Simulation summary

formula & functional & remark & bond cleavage energy at 0 K [eV] \\
\hline
gas-phase dissociation ZnPh → Zn + Ph & r²SCAN-D4//ωB97X-D3(BJ) & not checked against measurements & 1.06 \\
the gas-phase dissociation NiOBr → NiO + Br & B2GP-PLYP-D3(BJ)//ωB97X-D3(BJ) & not checked against measurements; spin-contaminated & 3.21 \\